DFT results

DFT (r2SCAN) gives the (101) tetragonal Sc5RhPd4 surface (P4/mmm) (12.8 Å film) (remark: doubtful: the k-mesh, or the interpolation on it, may be too coarse) a mean density of states in a window of roughly ±0.2 eV centred on E_F of 0.537 states/eV per atom.

hybrid DFT (HSE06) gives P_Se in monoclinic YAgSSe (P21) (1 in 8) a substitution energy of 2.6 eV.

r2SCAN+SOC predicts that the (110) surface of TiRuRhZn (F-43m) (4.3 Å film) has an E_vac − E_F of 4.5 eV.

rVV10 predicts that monoclinic Zr2Sn3S3Se7 (Cm) has a ΔH_f of -0.7 eV atom⁻¹.

r2SCAN+SOC predicts that V_Pt× (site 1 of 5) in tetragonal Pt12AuSb3 (P4/mmm) (32-atom cell, from the pure elements) has a ΔE_f of 0.9 eV.

DFT-PBEsol gives orthorhombic Mo3WAu8 (Imm2) a ΔH_f of 0.3 eV atom⁻¹.

hybrid DFT (HSE06) gives Sb substituting for Te in In4TeS3 (Pm) (1 in 4) a calculated largest energy gap near the Fermi level of 1.245 eV and a calculated energy of the lowest unoccupied state relative to the highest occupied state of 0.000 eV.

r2SCAN+rVV10+SOC predicts that Ge_Rh× in triclinic Y3RhGe3 (P-1) (28-atom cell, from the pure elements) (remark: doubtful: it includes the strain energy of another functional's geometry) has a ΔE_f of 1.5 eV.

r2SCAN+SOC predicts that a neutral Pd vacancy (14-fold site) in YPd4Al3 (R-3m) (32-atom cell, from the pure elements) (remark: doubtful: it includes the strain energy of another functional's geometry) has a ΔE_f of 2.0 eV.

hybrid DFT (HSE06) gives the (010) orthorhombic Hf2Au8Zn surface (Immm) (9.8 Å film) a calculated band gap E_g of 0.0 eV.

SCAN+rVV10 predicts that Ga substituting for Si (4-fold site) in Co3Si7 (Im-3m) (1 in 28) (remark: doubtful: it includes the strain energy of another functional's geometry) has a substitution energy of -0.1 eV.

DFT-PBEsol predicts that tetragonal La2Ta4Si3GeC2 (I4mm) has a cell volume per atom of 17 A^3/atom.

hybrid DFT (HSE06) gives a neutral Au vacancy in Ti3Rh4Au (R-3m) (32-atom cell) a mean density of states in a window of roughly ±0.4 eV centred on E_F of 0.432 states/eV per atom.

HSE12s gives Hf_Ta (8-fold site) in monoclinic Ta2NbW4 (Cm) (1 in 8) a mean density of states in a window of roughly ±0.4 eV centred on E_F of 0.611 states/eV per atom.

SCAN+rVV10 gives Pb4Hf2Ti2SeO11 (P1) (close pair) a calculated largest energy gap near the Fermi level of 2.237 eV and a calculated energy of the lowest unoccupied state relative to the highest occupied state of 2.237 eV.

HLE17 gives orthorhombic BaSeS (Cmcm) an average electron effective mass of 0.99 m0.